Simulation summary

Br2Li4Se2Sr (#123); PBEsol; electron effective mass 0.65 m₀
B-Ta2O5 (C2/c), +2.4% biaxial strain in the (001) plane, other dimensions held; PBEsol; electron effective mass 1.27 m₀
IScSe2Sn (#119); AM05; electron effective mass 0.19 m₀
ClKO3 (#62); GLLB-SC; electron effective mass 3.23 m₀
AlBN2 (P-4m2), -1.2% biaxial strain in the (001) plane; LDA (VWN); electron effective mass 0.42 m₀
Hf2O9PbSr3 (#164); revPBE; electron effective mass 0.49 m₀
LaLuO8Ta2 (#5); PBEsol; electron effective mass 1.44 m₀
BeSc2P2S (P-6m2); rSCAN; electron effective mass 0.65 m₀
Al2AsP (#8), +1.6% (001) biaxial strain; PBE (remark: doubtful); electron effective mass 0.33 m₀
Pb3Ti2SnO9 (Cm), +4.5% shear strain between [001] and [010]; r²SCAN (remark: doubtful); electron effective mass 1.84 m₀
δ-gallium monoselenide; LDA; electron effective mass 0.10 m₀; vs measured: GaSe (phase not stated): electron mass 1.6 m_e (along c, indirect-gap conduction band minimum)
ScAlO3 (scandium orthoaluminate) (#9); PBE; electron effective mass 0.62 m₀